Computed values

Within r2SCAN+rVV10//rev-vdW-DF2, the reaction TiI4* → TiI3* + I* on Si/Ti-terminated C54-TiSi2(131) (axes a < b < c) (remark: the same calculation in rev-vdW-DF2 missed its lab check; the saddle has no imaginary mode on a rigid slab; it probably has a faster way to split) is found to have an activation barrier relative to the adsorbed reactant of 0.05 eV and an apparent activation barrier, referenced to the gas-phase reactant of -4.19 eV. Within rev-vdW-DF2, the surface reaction Mo(NH₂)F₂(ads) → Mo(NH₂)F(ads) + F(ads) on the Mo/N-terminated (001) plane of β-Mo₂N (remark: this method missed its lab check) is found to have an activation barrier relative to the adsorbed reactant of 0.51 eV.